DFT results

compound	symmetry	system	theory	remark	result
N on O's site in amorphous In-Ga oxide (In:Ga = 1:1)	-	at an O site originally bonded to Ga at 1.84 Å, Ga at 1.86 Å, In at 2.08 Å	DD-PBE0	a learned potential made the glass; not checked against measurements, and a related check on crystals missed; a single hole may be bound too weakly; one site in one model	correlation energy U 0.03 eV
Si2H6 precursor or gas species adsorbed on hydroxylated anatase TiO2(001), terminal OH site density 4.7/nm²	-	molecularly adsorbed at 0.78 per nm²	RPBE-D3//r2SCAN+rVV10	not checked against measurements; the real surface's reconstruction is left out; at best metastable, as a reacted form is lower in r2SCAN+rVV10	E_ads (negative for stable adsorption) -0.49 eV
reaction SeBr3⁺(g) → SeBr2(g) + Br⁺(g)	-	-	ωB97M-V//ωB97X-D3(BJ)	not checked against measurements	dissociation energy (T = 0 K) 4.41 eV
amorphous In-Ga-Zn oxide (In:Ga:Zn = 3:1:2)	-	In atom (bonded to 5 O; 3.56 Å from the defect) at interstitial H (charge -1; as H on metal; nearest metals Zn at 1.6 Å, Zn at 1.7 Å, Ga at 3.1 Å, In at 3.3 Å and In at 3.3 Å)	r2SCAN	not checked against measurements; a learned potential made the glass; usually not the lowest form at this charge; without the cell's charged background, about 0.2 eV higher per unit of positive charge; with the core hole its sign may differ	initial-state contribution to the In 1s binding energy shift from the average over In atoms in the defect-free film 0.00 eV; initial-state In 1s core-level binding energy shift relative to the same atom in the defect-free structure -0.35 eV
Si4O5N2 (amorphous)	-	reaction Si-N + HF → Si-F + H-N of one molecule with one Si-N bond, for one typical Si–N bond of length 1.71 Å, Si bound to 1 O and 3 N, departing N bound to 3 Si, Si–N–Si angles of 113° and 119° to this bond	r2SCAN on r2SCAN+rVV10 geometries	not checked against measurements; a learned potential made the glass	reactant complex energy with respect to the isolated molecule and the empty glass -0.36 eV
intermetallic CuAl	C2/m, #12	antisite mixing between the sublattices, LRO parameter 0.90, ordered = 1, random = 0	PBEsol	-	density of states at the Fermi level 0.21 states/(eV atom); total energy per atom referenced to the perfect lattice 0.031 eV/atom
isolated neutral Tc–Bi atom pair	-	lowest-lying state found, classical elastic scattering, repulsive part of the interaction, vs. relative kinetic energy	scalar-relativistic LDA	not checked against measurements	diffusion cross section at 100 eV 5.73 Å²; diffusion cross section at 300 eV 3.72 Å²; diffusion cross section at 1000 eV 2.12 Å²; diffusion cross section at 3000 eV 1.19 Å²
gas-phase C2H4⁺ formation via e⁻ + HfF4(C2H4) → HfF4 + C2H4⁺ + 2e⁻	-	-	ωB97M-V//ωB97X-D3(BJ)	not checked against measurements	thermodynamic threshold (T = 0 K) 10.60 eV
interstitial H near the interface of amorphous Al2O3 on amorphous SiO2	-	3.5 Å into the amorphous SiO2 from interface 2, bonded to 1 O at charge +1, bonded to 2 Al at charge -1	HSE06	one site in one model; not converged with the cell's size; its depth differs with its charge; this method missed its lab check; includes rebonding	ΔQ between the relaxed geometries of charge states +1 and -1 16.9 amu^½ Å
adsorbate-free Cu(100) surface	-	ordered monolayer of the phosphonic acid C12H27O3P (R-PO(OH)2 → RPO3* + H2, R = dodecyl), 3.94 molecules/nm², 1 per cell	rev-vdW-DF2	-	gauche defect count of the molecular tails 0 per cell; average number of bonds to the surface 4 per molecule; mean bond length between adsorbate O and surface Cu 1.96 angstrom
(100) surface of HfF4	-	reaction Hf(CH3COO)3* + F* → Hf vacancy + HfF(CH3COO)3(g) at a top Hf atom (originally bonded to 6 F), 1.52 nm^2 surface supercell	ωB97M-V//r2SCAN+rVV10	not checked against measurements	energy to desorb the etch product 5.65 eV
scandium trialuminide	Pm-3m, #221	O diffusing interstitially, at the top of the highest barrier on the 3D diffusion pathway, 3 Al and 2 Sc neighboring O	r2SCAN	-	energy ħω of the lower of the two O modes transverse to the diffusion path (frozen lattice) 53 meV; higher vibrational energy ħω of O perpendicular to the migration path (host atoms fixed) 55 meV
the gas-phase dissociative electron attachment e⁻ + LiBr → Li⁻ + Br	-	-	B2GP-PLYP-D3(BJ)//ωB97X-D3(BJ)	not checked against measurements	thermodynamic threshold (T = 0 K) 3.69 eV
bare Rh(111) slab	-	surface Rh atom (bonded to 9 Rh, and to P of the adsorbate; 0.2 Å above the adsorbate-free surface's top heavy atom) beside intact adsorbed PH3, adsorbed at a surface density of 1.01 × 10¹⁴ per cm²	r2SCAN+rVV10	at best metastable, as a reacted form is lower	d_min(Rh–Rh) 2.70 angstrom; maximum Rh–Rh bond length 2.76 angstrom; distance from surface Rh to the bonded P atom of the adsorbate 2.19 angstrom
silicon	-	complex formed by a substitutional N dopant and O in an interstitial position, charge +1, atom: O with 2 Si at 1.61 to 1.65 Å, part of the defect	PBEsol ΔSCF on r2SCAN geometries	such values missed their lab check; one k-point can split like atoms by about 0.3 eV	O 1s core-level binding energy shift relative to interstitial O in charge state 0 0.63 eV
reaction NiCp(NO)(g) + SiH2Cl2(g) → NiSi(s) + 2/3 CpH(g) + 1/3 C2H2(g) + CO(g) + 1/6 H2(g) + 1/2 N2(g) + 2 HCl(g)	-	-	RPBE//rev-vdW-DF2	this method missed its lab check, putting depositions too far uphill	ΔE_elec of reaction 0.26 eV; ΔrG at 200 °C, pi = 1 bar for every gas -1.72 eV; ΔrG at 300 °C, pi = 1 bar for every gas -2.09 eV; ΔrG at 400 °C, pi = 1 bar for every gas -2.47 eV
bare monoclinic ZrO2(-111) substrate	-	ordered monolayer of the carboxylic acid C9H18O2 (R-COOH → RCOO* + H*, R = octyl, H* on a surface anion), 4.51 molecules/nm², 2 per cell	optB88-vdW on rev-vdW-DF2 geometries	this kind of calculation missed its lab check; such changes were mostly too negative	work function change upon coating (vacuum level shift, no band bending) -1.34 eV
non-crystalline Ga-Zn oxide of metal composition Ga:Zn = 1:5	-	metal atom (of those within 4 Å) whose 1s level changes most at an O vacancy (charge +2)	LAK ΔSCF on r2SCAN geometries	not checked against measurements; a learned potential made the glass; without the cell's charged background, about 0.2 eV higher per unit of positive charge; some sites include a lasting rearrangement of the glass	Zn 2p binding energy minus its mean value in the defect-free film (averaged over 7 Zn sites) 0.81 eV; Zn 2p BE shift vs. the defect-free film's Zn mean (lowest of 7 Zn sites) -0.13 eV; highest Zn 2p core-level shift among 7 Zn sites, relative to the mean Zn 2p binding energy of the defect-free film 1.27 eV
the aqueous equilibrium [MoO3F2(H2O)]²⁻ + HF ⇌ [MoO2F3(OH)]²⁻ + H2O	-	-	ωB97M-V/SMD//B3LYP-D4 with no outer waters	not checked against measurements, and ωB97M-V/SMD's mean absolute error on binding constants is 8.1 log units	decimal logarithm of the equilibrium constant K at 25 °C 7.7; ΔrG° at 25 °C -43.9 kJ mol⁻¹
Mn_Mo defect in a free-standing 2H-MoSe2 monolayer	-	-	HSE06	the defect holds the carrier little better than the perfect sheet does; such values missed their lab check	(1-/2-) charge transition level above the VBM 2.20 eV; (1-/2-) charge transition level below the CBM -0.22 eV; ε(-1/-2) vs. vacuum -3.52 eV
Ge–Si bond cleavage in GeH(GeH3)2-SiH3 (a cluster model of SiGe) by HF2⁻ in aqueous solution	-	extra explicit H2O: 3, etchant: 1 mol/L, pathway: direct, no adduct	ωB97M-V/C-PCM//B3LYP-D4	this method missed its lab check; the change with temperature is unreliable; ωB97M-V's barriers for Ge and SiGe are far above those from measured etch rates	log10 of the per-bond transition state theory rate in s⁻¹ at 80 °C in 1 M etchant -15.5
surface reaction SiHCl* → SiCl* + H* on the Si-terminated IrSi(011) surface (axes b < a < c)	-	-	r2SCAN+rVV10//rev-vdW-DF2	not checked against measurements	reaction energy relative to isolated adsorbed species, without coadsorbate interactions 0.04 eV
4H-silicon carbide	P6_3mc, #186	S substitutional on Si, 4H polytype, charge +2, on the Si site with 4 C at 1.88 to 1.89 Å, atom: S with 4 C at 1.80 Å, part of the defect	PBEsol ΔSCF on r2SCAN geometries	such values missed their lab check, which had only other elements	S 2p binding energy minus that of sulfur substituting for carbon in charge state +2 3.00 eV
a-InGaZnO4 (cooling rate 270 K/ps)	-	O atom (bonded to 1 In, 1 Ga and 1 Zn; 2.42 Å from the defect) at interstitial H (charge -1; as a hydroxyl; nearest metals Zn at 2.5 Å, In at 2.5 Å, In at 2.7 Å, Zn at 2.7 Å and Zn at 2.8 Å)	LAK on r2SCAN geometries	such values missed their lab check; a learned potential made the glass; the structure isn't a minimum in HSE06; it may ionize in a larger cell; metals trap two of the electrons, and in HSE06 such forms are almost never as stable as charge +1; includes a lasting rearrangement of the glass	oxygen-17 quadrupolar coupling C_Q 4.75 MHz